PBEsol gives B1 ZnO a lattice constant a of 4.274 Å, a density of 6.922 g/cm³, a mean distance to the nearest neighbour of 2.137 Å and a mean distance from Zn to its 6 nearest neighbours of 2.137 Å. As measured, it has a = 4.28 Å (rock-salt (NaCl), metastable, retained after pressure release, energy-dispersive X-ray diffraction) and a density of 6.91 g/cm³ (rock salt).
PET-MAD-S 1.6 (machine-learned potential) gives monoclinic ordered Al$_{0.75}$Ga$_{0.25}$P (Pm, no. 6) a shear modulus (Hill average) of 48.43 GPa, a Young's modulus (Hill average) of 121.2 GPa, a Poisson's ratio (Hill average) of 0.251, a Vickers hardness (empirical estimate) of 7.314 GPa, a longitudinal speed of sound in a polycrystal of 7.246 km/s and a transverse speed of sound in a polycrystal of 4.176 km/s.
LDA predicts that N on the C site in V$_{2}$AlC MAX phase (P6$_{3}$/mmc, no. 194) (1 in 8) has a density of states within about 0.4 eV of the Fermi level of 0.565 states/eV per atom.
HSE06@PBE gives the (11-20) surface of PbCdSSe (R3m) (8.3 Å film) a calculated smallest direct gap of 2.469 eV.
LDA gives a nanosheet of tetragonal CoSe (P4/nmm, no. 129) (3 layers) (remark: doubtful: the average over energy may be far from the value at the Fermi level itself, and can even change the other way) a density of states within about 0.2 eV of the Fermi level of 1.141 states/eV per atom.
RPBE gives a neutral C vacancy in TiMoC2 (R-3m) (28-atom cell, from the pure elements) (remark: doubtful: it includes the strain energy of another functional's geometry) a formation energy of -0.3 eV.
WC predicts that rh-In$_{2}$O$_{3}$(0001) (9.8 Å film) (remark: doubtful: it includes the strain energy of another functional's geometry) has a surface energy of 1.1 J/m².
PET-OMat-S (machine-learned potential) predicts that HfTiSbP (P63mc) has a lowest optical phonon at the zone centre (negative if imaginary) of 76.18 cm⁻¹.